ScSbF6 in P1 was studied in r²SCAN+rVV10, where its net magnetization equals 0.00 μ_B/atom.
Within r²SCAN, BaAl2Ge (barium aluminum germanide) in C2/m, monoclinic is found to have a net magnetization of 0.00 μ_B/atom.
SrCaLu2O5 (strontium calcium lutetium oxide) in Pbam, orthorhombic was studied in r²SCAN, where its net magnetization equals 0.00 μ_B/atom.
Within r²SCAN, Ti5NiN (titanium nickel nitride) in C2/m, monoclinic is found to have a net magnetization of 0.00 μ_B/atom.
GeSe in R-3m, rhombohedral was studied in r²SCAN+rVV10, where its net magnetization equals 0.00 μ_B/atom.
AgMo(PO4)F2 in P212121 was studied in r²SCAN+U, where its net magnetization equals 0.22 μ_B/atom.
La2VO5 (lanthanum vanadium oxide) in P-1, triclinic was studied in r²SCAN+U, where its net magnetization equals 0.00 μ_B/atom.
Within r²SCAN, Zn2RhO4 (zinc rhodium oxide) in Imma, orthorhombic is found to have a net magnetization of 0.14 μ_B/atom.
Pt2CrO7 (platinum chromium oxide) in P63mc, hexagonal was studied in r²SCAN+rVV10, where its net magnetization equals 0.00 μ_B/atom.
TiNi6Si (titanium nickel silicide) in P4/mmm, tetragonal was studied in OFR2, where its net magnetization equals 0.00 μ_B/atom.
Within r²SCAN, In4B in Cmmm is found to have a net magnetization of 0.00 μ_B/atom.
CsBiMn4Te3 (cesium bismuth manganese telluride) in Amm2, orthorhombic was studied in r²SCAN+rVV10, where its net magnetization equals 0.00 μ_B/atom.
Within r²SCAN, Al2BeN4Si in Pmn21, orthorhombic is found to have a net magnetization of 0.00 μ_B/atom.
Within r²SCAN, RaOs2O6 in P-31m (remark: the magnetic order is undecided) is found to have a net magnetization of 0.00 μ_B/atom.
Fe2Ga2VO8 (iron gallium vanadium oxide) in P21/m, monoclinic was studied in r²SCAN+U, where its net magnetization equals 0.00 μ_B/atom.
SrTa3Au intermetallic in P4/nmm, tetragonal was studied in r²SCAN, where its net magnetization equals 0.00 μ_B/atom.
Co2NiZnGa2 in P-3m1 was studied in r²SCAN, where its net magnetization equals 0.00 μ_B/atom.
Within r²SCAN, CoS5Sb2Sr in P4/mbm, tetragonal (remark: the magnetic order is undecided) is found to have a net magnetization of 0.12 μ_B/atom.
Within r²SCAN+rVV10, YPtTiTe5 (yttrium platinum titanium telluride) in P21/m, monoclinic (remark: the magnetic order is undecided) is found to have a net magnetization of 0.01 μ_B/atom.
Within r²SCAN, Ga5TiO4 (gallium titanium oxide) in P63/mmc, hexagonal (remark: the magnetic order is undecided) is found to have a net magnetization of 0.00 μ_B/atom.
SeSiTe in R-3m, rhombohedral was studied in r²SCAN+rVV10, where its net magnetization equals 0.00 μ_B/atom.
Ba2ZnAs2 (barium zinc arsenide) in Ibam, orthorhombic was studied in r²SCAN, where its net magnetization equals 0.00 μ_B/atom.
Sm2PdGeRu2O12 in P312 was studied in r²SCAN+rVV10 (remark: 4f moments left out), where its net magnetization equals 0.00 μ_B/atom.
AuNbSbTe4 in Cmc21, orthorhombic was studied in r²SCAN+rVV10, where its net magnetization equals 0.00 μ_B/atom.
IrO5P2 in C2, monoclinic was studied in r²SCAN+rVV10, where its net magnetization equals 0.00 μ_B/atom.
Within r²SCAN, Ag7F27Fe3GaO3Zn7 in P3, trigonal is found to have a net magnetization of 0.00 μ_B/atom.
CaSc2S4 (calcium scandium sulfide) in Pnma, orthorhombic was studied in r²SCAN, where its net magnetization equals 0.00 μ_B/atom.
Within r²SCAN, Ca4SnO5 in P21/c is found to have a net magnetization of 0.00 μ_B/atom.
SrNiIn2O5 (strontium nickel indium oxide) in C2/m, monoclinic was studied in r²SCAN+U, where its net magnetization equals 0.00 μ_B/atom.
YGaTiO5 in Pbam was studied in r²SCAN, where its net magnetization equals 0.00 μ_B/atom.
Within r²SCAN, Sr3Tm2Si5 in P21/m (remark: 4f moments left out; the magnetic order is undecided) is found to have a net magnetization of 0.02 μ_B/atom.
YNbCo intermetallic in R-3m, rhombohedral was studied in r²SCAN, where its net magnetization equals 0.00 μ_B/atom.